{"compound": "amorphous InGaZnO4 of low density (5.53 g/cm³)", "system": "O atom (bonded to 1 In and 2 Ga; to 1 In, 2 Ga and 1 Zn without the defect; 3.93 Å from the defect) at interstitial H (charge -1; as H on metal; nearest metals Ga at 1.7 Å, Zn at 1.8 Å, Zn at 2.1 Å, Zn at 3.3 Å and Ga at 3.7 Å)", "method": "DFT-r2SCAN", "remark": "such values missed their lab check; a learned potential made the glass; usually not the lowest form at this charge; includes a lasting rearrangement of the glass", "¹⁷O quadrupolar coupling constant C_Q [MHz]": 3.64, "quadrupolar asymmetry parameter ηQ": 0.28}